Simulation summary

Al6 Co1 Fe1 Ru4 (Amm2)
functional: r2SCAN+rVV10
remark: not the ground state; doubtful: it includes the strain energy of another functional's geometry
energy of mixing from Fe5CoAl6 and Ru5CoAl6 in the Cmmm structure: -39.20 meV/atom

Al6 Co1 Fe2 Ru3 (Amm2)
functional: r2SCAN+rVV10
remark: doubtful: it includes the strain energy of another functional's geometry
energy of mixing from Fe5CoAl6 and Ru5CoAl6 in the Cmmm structure: -25.72 meV/atom